First-principles data

1. amorphous In-Ga-Zn-O (In:Ga:Zn = 1:1:4), 84 O atoms, defect-free, melt-quenched sample 1: r²SCAN (remark: not checked against measurements; a learned potential made the glass) average initial-state chemical shift in O 1s binding energy for the 4 atoms coordinated to 2 Ga and 1 Zn, with respect to the mean over all oxygen atoms 0.09 eV, average initial-state chemical shift in O 1s binding energy for the 6 atoms coordinated to 1 Ga and 2 Zn, with respect to the mean over all oxygen atoms -0.17 eV, average initial-state chemical shift in O 1s binding energy for the 17 atoms coordinated to 1 Ga and 3 Zn, with respect to the mean over all oxygen atoms 0.19 eV, average initial-state chemical shift in O 1s binding energy for the 3 atoms coordinated to 2 In and 1 Zn, with respect to the mean over all oxygen atoms -0.18 eV, average initial-state chemical shift in O 1s binding energy for the 5 atoms coordinated to 2 In and 2 Zn, with respect to the mean over all oxygen atoms 0.05 eV, mean initial-state ΔEB(O 1s) of the 8 atoms bonded to 1 In, 1 Ga and 1 Zn (vs. mean of all O) -0.16 eV
2. amorphous SiO₂ surface with an OH density of 4.1 nm⁻², MoOF4 adsorbed on a full inhibitor layer of acetic acid (bound by AcOH + OH* → C2H3O2* + H2O; 3.4 per nm²), less one molecule per cell,, cell footprint 1.45 nm²: ωB97M-V//r2SCAN+rVV10 (remark: not checked against measurements; one patch of a glass that a learned potential made; the slab has a lower form) non-dissociative adsorption energy (negative if bound) -1.06 eV
3. V_N near the Al₀.₂₅Ga₀.₇₅N/GaN(0001) interface, with the Al₀.₂₅Ga₀.₇₅N pseudomorphic, GaN (0001̄) N-face against Al₀.₂₅Ga₀.₇₅N, interface 2, 6.2 Å into GaN, site bonded to 4 Ga: HSE06 (remark: one site in one model) spin-only total magnetic moment of the supercell, charge state +3 0.00 μ_B, minimum Ga–Ga distance across the vacancy (q = +3) 3.88 angstrom
4. nitrogen substituting for oxygen in amorphous indium gallium zinc oxide (In:Ga:Zn = 2:1:1), in place of an O atom that was bonded to Zn at 1.91 and 1.95 Å and In at 2.18 and 2.28 Å, Fermi level at the bottom of the conduction band, with 1/2 N₂ and 1/2 O₂ as references: HISS (remark: a learned potential made the glass; not checked against measurements, and a related check on crystals missed; a single hole may be bound too weakly; one site in one model) energy required to form the defect in charge state 0 4.88 eV
5. Si-I, vanadium interstitial, defect conc. 1E20/cm3, q = +2, 3 unpaired e⁻, excl. free-carrier scattering: r2SCAN + T-matrix and Boltzmann transport (remark: this method missed its lab check on dopants that give free carriers; leaves out scattering by the defect's spin or reorientation) κL (300 K, boundary MFP 20 nm) 13.6 W/m·K, κL (300 K, boundary MFP 100 nm) 27.7 W/m·K, κL (300 K, boundary MFP 1000 nm) 49.1 W/m·K
6. HF precursor or reactant on an unpassivated monoclinic WO₃(001) surface, 0.92 intact molecules per nm²: RPBE-D3//r2SCAN+rVV10 (remark: not checked against measurements) electronic adsorption energy ΔE_ads, exothermic negative -0.37 eV
7. hydroxylated m-ZrO₂(1̄11) with 4.5 × 10¹⁴ bridging OH/cm², tetrakis(dimethylamido)zirconium adsorbed on a full inhibitor layer of (dimethylamino)trimethylsilane (bound by SiMe3(NMe2) + H* → SiC3H9* + C2H7N; 3.0 per nm²), less one molecule per cell,, cell footprint 1.33 nm²: optB88-vdW//r2SCAN+rVV10 (remark: not checked against measurements; includes a rearrangement of the surface) non-dissociative adsorption energy (negative if bound) -1.23 eV
8. bare tungsten (110) facet, etch step XeF2(g) → F (on 1 W) + XeF (on 3 W) (XeF2 breaking its Xe-F bond), simulation cell with a 1.13 nm² cross-section parallel to the surface: rev-vdW-DF2//r2SCAN+rVV10 (remark: not checked against measurements) energy change from the separated reactants to the product -3.22 eV
9. gas-phase electron-impact dissociative ionization Al(NCO) + e⁻ → Al⁺ + NCO + 2e⁻: ωB97M-V//ωB97X-D3(BJ) (remark: not checked against measurements) minimum energy thermochemically required for the reaction at 0 K 11.00 eV
10. SiGe (F-43m) with P replacing 1.56% of the Si atoms (3.7×10²⁰ cm⁻³), ordered alloy, neutral dopants in a periodic supercell, undoped r2SCAN lattice parameters, -43m site symmetry: r²SCAN (remark: not checked against measurements) average distance from P to its nearest neighbors 2.419 angstrom, off-centre displacement of phosphorus 0.00 angstrom, avg. NN bond length of the replaced host atom (undoped) 2.402 angstrom
11. interstitial hydrogen in amorphous InGaZnO₄, Fermi energy at EC, chemical potential set by ½H₂: r²SCAN (remark: a learned potential made the glass; the activation energy is too high, to judge by measurements) σ over samples of min E_f + Em (long-range), charge +1 0.09 eV
12. BaAu2 (P6/mmm), r2SCAN structure: GGA-PBEsol ⟨vF⟩ 8.32 ×10⁵ m/s
13. rock-salt Ga₀.₇₅Sc₀.₂₅N doped with 8.33 at.% Y (cation basis), no applied stress, one SQS realization with cell contents Ga₃₂Sc₁₂Y₄N₄₈: r2SCAN+rVV10 (remark: the same calculation in HSE06 missed its lab check) calculated Eg (counting any defect levels) 1.80 eV
14. Ta_2 on Ru(0001)-(2×2)-O (0.25 ML, hcp sites), best structure found, including reacted configurations: r2SCAN+rVV10 (remark: it reacts with the surface, and a lower structure may well be missing; the slab's magnetism may be an artefact) shortest Ta-Ta distance in the cluster 3.17 angstrom, shortest bond length to surface O 1.83 angstrom, cluster charge by Bader (QTAIM) partitioning 3.85 e, net Hirshfeld spin moment of the cluster 0.0 μ_B, adhesion energy relative to the free cluster frozen in its supported geometry (positive = bound) 18.04 eV
15. gaseous Al(OH2)⁻, singlet, rearranged, anion of: aquaaluminium: ωB97X-D3(BJ) harmonic normal-mode frequency no. 1 of 6 counted from the lowest 503 1/cm, harmonic normal-mode frequency no. 2 of 6 counted from the lowest 610 1/cm, harmonic normal-mode frequency no. 3 of 6 counted from the lowest 657 1/cm, harmonic normal-mode frequency no. 4 of 6 counted from the lowest 792 1/cm, harmonic normal-mode frequency no. 5 of 6 counted from the lowest 1449 1/cm, harmonic normal-mode frequency no. 6 of 6 counted from the lowest 3909 1/cm
16. reaction Ti(N(CH3)2)Cl* → Ti(N(CH3)2)* + Cl* on Al-terminated Al3Ti(110): rev-vdW-DF2 (remark: this method puts whole depositions too far uphill; the program warned about an electronic state) reaction energy relative to isolated adsorbed species, without coadsorbate interactions 0.93 eV
17. perovskite polymorph of SrTiO₃, (001) film at +2% biaxial strain, space group Ima2, pseudocubic axes a ≤ b: PBEsol on r2SCAN+rVV10 geometries (remark: not checked against measurements) mean O Born charge Z* parallel to a -2.92 e, average Born dynamical charge of O along b -2.92 e, avg. O Born effective charge (BEC, cc component) -3.20 e
18. CH2CH adsorbed on Ir(111) precovered with 3.9 C per nm², 1.03 nm² cell: r2SCAN+rVV10//rev-vdW-DF2 (remark: the same calculation in rev-vdW-DF2 missed its lab check on clean surfaces; an adsorbed state may be short-lived; the search may have missed a lower arrangement of the layer) adsorption energy difference from the bare surface (positive if weaker) 0.37 eV
19. amorphous In-Ga-Zn oxide (In:Ga:Zn = 4:1:1), In atom (bonded to 4 O at 2.03 to 2.08 Å), defect-free, quenched sample 1: r2SCAN with semicore states (remark: such values missed their lab check, which had only other elements; a learned potential made the glass) ¹¹⁵In NMR quadrupolar coupling parameter C_Q 141 MHz
20. splitting of a free SiF(NH₂)₃ molecule into neutral Si(NH₂)₃ and F fragments: B2GP-PLYP-D3(BJ)//ωB97X-D3(BJ) (remark: not checked against measurements) 0 K bond dissociation energy 6.99 eV
21. twin boundary on (133) in C54 TiSi₂, a < b < c setting: PBEsol + Landauer transport (remark: the same calculation in r2SCAN missed its lab check on pure metals' clean boundaries) RA 1.78 fΩ m², mean probability of electron backscattering at the interface 52.6 %, Landauer–Büttiker conductance per unit area 0.2951 ×10¹⁵ S/m²
22. wurtzite AlN (P63mc), B on N's site: DD-RSH-CAM (remark: this charge state isn't settled) r_min(B–N), charge state q = +4 1.47 angstrom, distance of the B atom from the lattice site, charge +4 1.87 angstrom, r_min(B–N), charge state q = +3 1.55 angstrom, distance of the B atom from the lattice site, charge +3 1.87 angstrom, r_min(B–Al), charge state q = +1 2.13 angstrom, distance of the B atom from the lattice site, charge +1 0.03 angstrom
23. SiGe (F-43m) with Ga replacing 3.12% of the Si atoms (7.3×10²⁰ cm⁻³), periodically doped ordered alloy, neutral impurities, r2SCAN cell parameters from before doping, excluding SOC: LAK on r2SCAN geometries (remark: not checked against measurements) EV − EF (undoped host with the same number of holes in jellium) 0.289 eV
24. bare β-Ga₂O₃ (010) surface, surface O atom (bonded to H and 2 Ga; donating an H bond to O; 0.2 Å below the adsorbate-free surface's top heavy atom) beside reacted hexafluoroacetylacetone (enol) (split into C5HF6O2 (on Ga and O) and H (on O)), θ = 0.73 nm⁻²: r2SCAN ΔSCF on r2SCAN+rVV10 geometries (remark: its lab check passed, but had no case like this; the surface is metastable, as it has a lower form; other products may be lower) O 1s binding energy (referenced to the vacuum level of the adsorbate-free surface, calibrated to one measured line) 537.74 eV, O 1s binding energy shift relative to the substrate peak 1.40 eV, O 1s initial-state shift vs. the substrate line 0.71 eV, O 1s final-state shift vs. the substrate line 0.69 eV